Calculated properties

According to HSE06 on r2SCAN geometries, an In atom (bonded to 6 O; 3.31 Å from the defect) at interstitial H (charge +1; as a hydroxyl; nearest metals In at 2.5 Å, In at 2.6 Å, In at 2.8 Å, Ga at 2.9 Å and In at 3.0 Å) in non-crystalline In-Ga oxide of metal composition In:Ga = 2:1 (remark: such values missed their lab check, which had only other elements; a learned potential made the glass; includes a lasting rearrangement of the glass) has a ¹¹⁵In C_Q of -235 MHz.
According to HSE06 on r2SCAN geometries, an In atom (neighbours O at 2.13, 2.15, 2.16, 2.17, 2.19 and 2.31 Å; nearest metal Ga at 2.95 Å; 2.83 Å from the defect) at interstitial H (charge +1; as a hydroxyl; nearest metals Ga at 2.5 Å, In at 2.6 Å, Ga at 2.6 Å, Ga at 2.7 Å and In at 2.8 Å) in amorphous In-Ga oxide (In:Ga = 1:1) (remark: such values missed their lab check, which had only other elements; a learned potential made the glass; includes a lasting rearrangement of the glass) has a ¹¹⁵In C_Q of -170 MHz and a η (EFG) of 0.34.
At the r2SCAN with semicore states level, an In atom (bonded to 6 O at 2.10 to 2.42 Å) in non-crystalline In-Zn oxide of metal composition In:Zn = 5:1 (defect-free, quenched sample 5) (remark: such values missed their lab check, which had only other elements; a learned potential made the glass; the sign means little, as η is near 1) shows a ¹¹⁵In C_Q of 193 MHz.
According to LAK on r2SCAN geometries, an In atom (bonded to 6 O at 2.12 to 2.37 Å) in amorphous-phase In2O3 (defect-free, quenched sample 6) (remark: such values missed their lab check, which had only other elements; a learned potential made the glass; the sign means little, as η is near 1) has a ¹¹⁵In C_Q of -109 MHz.
At the LAK on r2SCAN geometries level, an In atom (bonded to 6 O at 2.10 to 2.54 Å) in amorphous In-Zn oxide (In:Zn = 2:1) (defect-free, quenched sample 5) (remark: such values missed their lab check, which had only other elements; a learned potential made the glass) shows a ¹¹⁵In C_Q of 170 MHz.
According to r2SCAN meta-GGA, an In atom (bonded to 5 O and 1 H; to 6 O without the defect; 2.15 Å from the defect) at an O vacancy holding one H (charge +1; as H on metal; the missing O was bonded to 4 In; nearest metals In at 2.0 Å, In at 2.2 Å, In at 2.2 Å, In at 2.3 Å and Ga at 3.3 Å) in a-In–Ga–Zn–O with cation ratio In:Ga:Zn = 3:2:1 (remark: such values missed their lab check, which had only other elements; a learned potential made the glass) has a ¹¹⁵In C_Q of 272 MHz and a η (EFG) of 0.55.
According to LAK on r2SCAN geometries, an In atom (bonded to 6 O; 2.68 Å from the defect) at interstitial H (charge +1; as a hydroxyl; nearest metals In at 2.7 Å, In at 2.8 Å, Zn at 2.8 Å, Zn at 2.8 Å and Ga at 3.1 Å) in a-In–Ga–Zn–O with cation ratio In:Ga:Zn = 2:1:3 (remark: such values missed their lab check, which had only other elements; a learned potential made the glass; includes a lasting rearrangement of the glass) has a ¹¹⁵In C_Q of 74 MHz.
According to r2SCAN meta-GGA, an In atom (with a share of the trapped electrons; neighbours O at 2.10, 2.15 and 2.24 Å; nearest metal In at 2.95 Å; 3.26 Å from the defect) at interstitial H (charge -1; as a hydroxyl; nearest metals Ga at 2.3 Å, In at 2.7 Å, In at 2.8 Å, In at 2.9 Å and In at 3.1 Å) in non-crystalline In-Ga oxide of metal composition In:Ga = 3:1 (remark: such values missed their lab check, which had only other elements; a learned potential made the glass; metals trap two of the electrons, and in HSE06 such forms are almost never as stable as charge +1; includes a lasting rearrangement of the glass) has a ¹¹⁵In C_Q of -273 MHz and a η (EFG) of 0.86.
According to r2SCAN with semicore states, an In atom (bonded to 5 O at 2.06 to 2.27 Å) in InGaZnO4 (amorphous, quench rate = 3 K/ps) (defect-free, quenched sample 6) (remark: such values missed their lab check, which had only other elements; a learned potential made the glass) has a ¹¹⁵In C_Q of -249 MHz.
According to r2SCAN meta-GGA, an In atom (with a share of the trapped electrons; neighbours O at 2.13, 2.15 and 2.23 Å; nearest metal In at 2.89 Å; 2.62 Å from the defect) at interstitial H (charge -1; as a hydroxyl; nearest metals In at 2.6 Å, In at 2.7 Å, In at 2.7 Å, In at 2.7 Å and In at 2.7 Å) in a-In–Ga–Zn–O with cation ratio In:Ga:Zn = 4:1:1 (remark: such values missed their lab check, which had only other elements; a learned potential made the glass; the structure isn't a minimum in HSE06; it may ionize in a larger cell; metals trap two of the electrons, and in HSE06 such forms are almost never as stable as charge +1) has a ¹¹⁵In C_Q of -183 MHz and a η (EFG) of 0.76.
According to r2SCAN with semicore states, an In atom (bonded to 5 O at 2.04 to 2.26 Å) in a-In–Ga–Zn–O with cation ratio In:Ga:Zn = 5:1:3 (defect-free, quenched sample 5) (remark: such values missed their lab check, which had only other elements; a learned potential made the glass) has a ¹¹⁵In C_Q of 376 MHz.
According to HSE06 on r2SCAN geometries, an In atom (bonded to 6 O; 3.50 Å from the defect) at an O vacancy with one H 2.0 Å away (charge -1; as H on metal; the missing O was bonded to 1 In and 2 Ga; the metals nearest to the vacant site are In at 1.5 Å, Ga at 2.0 Å, Ga at 2.6 Å, Zn at 3.3 Å and Ga at 3.4 Å) in a-In–Ga–Zn–O with cation ratio In:Ga:Zn = 2:3:1 (remark: such values missed their lab check, which had only other elements; a learned potential made the glass; it may ionize in a larger cell; metals trap two of the electrons, and in HSE06 such forms are almost never as stable as charge +1) has a ¹¹⁵In C_Q of -107 MHz.
At the r2SCAN meta-GGA level, an In atom (bonded to 5 O; 3.73 Å from the defect) at an O vacancy (charge +2; the missing O was bonded to 2 In and 1 Zn; nearest metals Zn at 2.2 Å, In at 2.6 Å, In at 2.6 Å, Zn at 2.9 Å and In at 3.1 Å) in a-In–Ga–Zn–O with cation ratio In:Ga:Zn = 3:1:2 (remark: such values missed their lab check, which had only other elements; a learned potential made the glass) shows a ¹¹⁵In C_Q of 101 MHz and a η (EFG) of 0.12.
According to LAK on r2SCAN geometries, an In atom (bonded to 5 O; to 6 O without the defect; 3.15 Å from the defect) at interstitial H (charge +1; as a hydroxyl; nearest metals Ga at 2.4 Å, Ga at 2.4 Å, Zn at 2.4 Å, Ga at 2.8 Å and Zn at 3.1 Å) in a-In–Ga–Zn–O with cation ratio In:Ga:Zn = 1:4:1 (remark: such values missed their lab check, which had only other elements; a learned potential made the glass) has a ¹¹⁵In C_Q of 202 MHz.
At the HSE06 on r2SCAN geometries level, an In atom (bonded to 5 O and 1 H; to 6 O without the defect; 2.00 Å from the defect) at interstitial H (charge -1; as H on metal; nearest metals In at 1.9 Å, In at 2.0 Å, Zn at 2.7 Å, Ga at 2.9 Å and In at 3.4 Å) in a-In–Ga–Zn–O with cation ratio In:Ga:Zn = 3:1:1 (remark: such values missed their lab check, which had only other elements; a learned potential made the glass; usually not the lowest form at this charge) shows a ¹¹⁵In C_Q of 197 MHz.